DFT results

r2SCAN on r2SCAN+rVV10 geometries predicts that Y in place of Hf paired with a vacancy of O at the 180° domain wall on (010) in polar orthorhombic (Pca21) HfO2 (with the tetragonal pattern kept and the polar layers in register, charge +1, defect at (0, 0, 0) and (-0.25, -0.25, 0.25) of the non-polar parent's cell, 3-fold O site, one defect per 53 Å² of wall, wall moving with oxygen staying in its cation tetrahedron) (remark: not checked against measurements; the wall slides freely from some places; only estimated from the clean wall's barrier; uncorrected for its images' field, which can attract the wall) has a highest overall energy barrier for domain-wall motion past the defect in the easier direction of 1.401 eV and a largest overall uphill energy for the domain wall to get past the defect, harder of the two directions of 1.507 eV.
transition-state theory on rev-vdW-DF2//r2SCAN+rVV10 (no better than guessing on published processes) predicts that the initial uptake of bis(ethylcyclopentadienyl)ruthenium after the inhibitor (dimethylamino)trimethylsilane (100 Pa; a full layer wherever it stays) on Cu with native oxide, represented by Cu2O(100) bearing 5.6 bridging OH/nm², compared to SiOCH-like methylated a-SiO2 bearing 2.8 Si-CH3/nm² and 1.4 OH/nm² (precursor pressure of 10 Pa) (remark: this method missed its lab check on sticking probabilities; first steps on ideal surfaces, not a film's selectivity; one patch of a glass that a learned potential made; the slab may have a lower form; this approach missed its lab check on selectivity; uptake on oxidised Cu is rough) has a decades of uptake selectivity, oxidised Cu over SiOCH, at 150 °C of -7.9, a decades of uptake selectivity, oxidised Cu over SiOCH, at 250 °C of -6.6 and a decades of uptake selectivity, oxidised Cu over SiOCH, at 350 °C of -5.6.
r2SCAN gives ordered In-for-Si substitution (1 per 16 Si sites) in silicon [Fd-3m] (neutral Si15In supercell, space group F-43m, (111)[11-2] shear, all other stress components relaxed) a volume strain εV under 42% applied shear strain of -6.9 %.
r2SCAN gives an O atom (bonded to 1 In, 1 Ga and 2 Zn; 2.72 Å from the defect) at an O vacancy (charge 0; the missing O was bonded to 1 In and 3 Zn; nearest metals In at 1.6 Å, Zn at 1.8 Å, Zn at 2.2 Å, Zn at 2.6 Å and In at 3.2 Å) in amorphous InGaZnO4 (a-InGaZnO4) (remark: such values missed their lab check; a learned potential made the glass) a ¹⁷O quadrupole coupling constant (C_Q) of 1.79 MHz and an EFG tensor asymmetry of 0.82.
r2SCAN+rVV10 on r2SCAN geometries gives one impact of a neutral 25 eV Cl atom on bare m-HfO2(-111) surface (incident along the normal, aimed at a point 0.1 Å from the highest Hf atom, on a line that passes 1.69 Å from O at the top and 0.10 Å from Hf 0.9 Å below the top, slab at 0 K) (remark: not checked against measurements; one trajectory, not a mean; too near zero to tell its sign) a reaction energy for initial slab + free projectile → relaxed slab + outgoing species at rest of 0.14 eV.
r2SCAN predicts that the complex formed by a substitutional carbon impurity at the oxygen site and a substitutional zirconium impurity at the aluminum site in α-alumina [R-3c] (charge -1, C1 symmetry, local vibrational mode: the 2nd highest of 2) (remark: may lie within the host's longitudinal optical band) has a mode kinetic energy fraction on the defect C of 0.63, a squared amplitude of the normalised mass-weighted eigenvector on one Al atom at a distance of 1.89 Å from the defect C of 0.07 and an angle between the c axis and the displacement of the defect C atom of 78 °.
r2SCAN predicts that an In atom (bonded to 6 O; 3.03 Å from the defect) at an O vacancy holding one H (charge -1; as H on metal; the missing O was bonded to 2 In and 1 Ga; nearest metals Ga at 1.5 Å, In at 2.0 Å, In at 2.4 Å, Ga at 3.0 Å and Ga at 3.4 Å) in In-Ga-O in the amorphous phase (In:Ga at. ratio 1:2) (remark: not checked against measurements; a learned potential made the glass; metals trap two of the electrons, and in HSE06 such forms are almost never as stable as charge +1; without the cell's charged background, about 0.2 eV higher per unit of positive charge; with the core hole its sign may differ) has an initial-state In 1s binding energy relative to the average for indium in the defect-free film of 0.19 eV and an initial-state In 1s core-level binding energy shift relative to the same atom in the defect-free structure of -0.32 eV.
LAK on r2SCAN geometries predicts that an O atom (bonded to 1 In and 3 Zn; 3.08 Å from the defect) at an O vacancy holding one H (charge +1; as H on metal; the missing O was bonded to 3 In and 1 Zn; nearest metals Zn at 1.9 Å, In at 2.2 Å, In at 2.6 Å, In at 2.7 Å and Zn at 2.7 Å) in In-Zn-O in the amorphous phase (In:Zn at. ratio 1:1) (remark: such values missed their lab check; a learned potential made the glass) has a ¹⁷O quadrupole coupling constant (C_Q) of -1.28 MHz.
RPBE//r2SCAN+rVV10 predicts that the reaction Ga* + F* + HCOOH(g) → Ga(HCOO)* + HF(g) at a top Ga atom (originally bonded to 3 F and 2 O) on fluorinated β-Ga2O3(010), with 11.6 F per nm² (1.37 nm² cell) (remark: not checked against measurements; the surface is metastable, as it has a lower form) has a ligand uptake energy (negative = exothermic) of -0.48 eV.
r2SCAN-D4//PBE0-D3(BJ) predicts that the gas-phase reaction V(SH)4 → V(SH)3 + SH (remark: not checked against measurements) has a bond dissociation enthalpy at 298 K of 282.7 kJ/mol.
r2SCAN predicts that an O atom (bonded to 1 In and 2 Ga; 3.60 Å from the defect) at an O vacancy (charge 0; the missing O was bonded to 1 Ga and 3 Zn; nearest metals Zn at 1.5 Å, Zn at 1.6 Å, Zn at 1.6 Å, Ga at 2.7 Å and In at 3.5 Å) in a-In–Ga–Zn–O with cation ratio In:Ga:Zn = 1:2:1 (remark: not checked against measurements; a learned potential made the glass; with the core hole its sign may differ) has an initial-state O 1s binding energy relative to the average for oxygen in the defect-free film of -0.28 eV and an initial-state O 1s core-level binding energy shift relative to the same atom in the defect-free structure of 0.01 eV.
r2SCAN+rVV10//rev-vdW-DF2 gives Co(CO)(NO)_ads on cobalt (0001) (remark: the same calculation in rev-vdW-DF2 missed its lab check; a ligand is bound by another atom than usual) an E_f [Co(s)/CH4(g)/H2O(g)/NH3(g)/H2(g) references] of 4.25 eV.
ωB97M(2) with measured sublimation enthalpies gives the reaction 2 MoOF4(g) + 3/2 SiH4(g) → Mo(s) + MoO2F2(g) + 3/2 SiF4(g) + 3 H2(g) (remark: the same calculation in ωB97M-V missed its lab check) a ΔH_298K for the reaction of -7.35 eV.
RPBE-D3//r2SCAN+rVV10 predicts that Ru(EtCp)2 adsorbed on bare bixbyite In2O3(111) (0.56 intact molecules per nm²) (remark: not checked against measurements) has an adsorption energy E_ads (negative = exothermic) of -1.07 eV.
r2SCAN-D4//ωB97X-D3(BJ) gives the gas-phase dissociative ionization e⁻ + Ir(EtCp)(CO) → Ir(CO)⁺ + EtCp + 2 e⁻ (remark: not checked against measurements; a ground state's spin is unsure) a thermochemical threshold at 0 K of 11.97 eV.
r2SCAN+rVV10 predicts that SiMe4 adsorbed on hydroxylated rutile SnO2(110), with 4.7 terminal OH and 4.7 bridging OH per nm² (coverage 0.78 per nm², intact) (remark: not checked against measurements; depends on the slab's thickness) has an adsorption energy E_ads (negative = exothermic) of -0.43 eV.
rev-vdW-DF2 gives adsorbed [Ru(acac)(CO)2] on the (0001) surface of ruthenium (acac: acetylacetonate) a r(Ru–C) within the adsorbate of 2.04 Å.
r2SCAN+rVV10 with PBEsol's Born charges and ε∞ gives the rutile polymorph of TiO2 ((111) film strained 50% of the way to the lattice of SnO2, space group Cc, the ideal rutile cell's axes a ≤ b, single domain at 0 K and fixed strain) (remark: this method missed its lab check; the cell is polar, so this may be a frozen ferroelectric's response; r2SCAN+rVV10 missed a lab check of how strain shifts anatase's soft mode; undoped rutile TiO2 comes out much too soft) an out-of-plane ΔP at 1 MV/cm (softer polarity) of 25.29 μC cm⁻² and a volumetric energy storage density (ESD) at 1 MV/cm across the film thickness in the softer bias polarity of 11.69 J/cm³.
harmonic transition-state theory on r2SCAN+rVV10//rev-vdW-DF2 gives the reaction Ru(CH3NC(CH3)NCH2)(Me-amd)(CO)2* → Ru(Me-amd)(CO)2* + CH3NC(CH3)NCH2* on Al-terminated RuAl(100) (Me-amd: N,N'-dimethylacetamidinate) (remark: the same calculation in rev-vdW-DF2 missed its lab check on barriers) a lg(k_fwd/s⁻¹) at 200 °C of 11.1, a lg(k_fwd/s⁻¹) at 300 °C of 11.4, a lg(k_fwd/s⁻¹) at 400 °C of 11.7 and a log10(k_rev/s⁻¹) at 300 °C, per site at unit coverages of -0.7.
ωB97X-D3(BJ) predicts that gaseous TiF(NH3)⁻ (triplet, anion of: amminefluorotitanium) has an E_ZPE of 1.016 eV, a lowest normal-mode frequency (harmonic) of 81 cm^-1 and a highest vibrational frequency in the harmonic approximation of 3457 cm^-1.
r2SCAN+rVV10 predicts that tricarbonyl(trimethylenemethane)ruthenium adsorbed on a-Ta2O5 with an OH site density of 4.7 sites/nm² (1.27 nm² surface unit cell) (remark: one patch of a glass that a learned potential made; the slab has a lower form) has a d_min(O_molecule–H_surface) of 2.14 Å and a net Bader charge of the adsorbed molecule of 0.00 e.
rev-vdW-DF2 gives free-standing 1T-PtSe2 monolayer with Ti at the Pt site (remark: such values missed their lab check) a (+/0) level relative to the valence band maximum of -0.17 eV, a (+/0) level's depth below the conduction band minimum of 1.48 eV, a (+1/0) transition level referenced to vacuum of -6.03 eV, a (0/−) level relative to the valence band maximum of 1.55 eV, a (0/−) level's depth below the conduction band minimum of -0.24 eV and a (0/-1) transition level referenced to vacuum of -4.32 eV.
RPBE on r2SCAN+rVV10 geometries gives Au adatom on freestanding pristine h-BN monolayer, biaxially stretched by 2% (remark: the same calculation in r2SCAN+rVV10 missed its lab check) a binding energy at the most stable site, relative to the free atom (positive = bound) of -0.17 eV and an ETS (through-sheet penetration, free atom = 0) of 8.23 eV.
PW6B95-D3(BJ)//ωB97X-D3(BJ) predicts that the gas-phase reaction Ru(cyclo[CHCHCHCHN])(EtCp) + Si(NH2)4 → Ru(NHSi(NH2)3)(EtCp) + cyclo[CHCHCHCHNH] (second reactant: a molecular model of an amino group; surface modeled: silicon nitride) (remark: not checked against measurements; the saddle lies below the separated products; another of the model's groups binds in the highest saddle, which may lie too low) has a 298 K activation enthalpy for the singlet channel measured from the separated-reactant asymptote of 97.3 kJ/mol.